Calculations on hexagonal ordered Mg0.75Hg0.25O (space group P-6m2, hexagonal) with GGA-PBEsol yield a Young's modulus E in the Hill approximation of 47.45 GPa, a ν_H of 0.432 and a hole conductivity effective mass (directional harmonic mean) of 0.440 m0.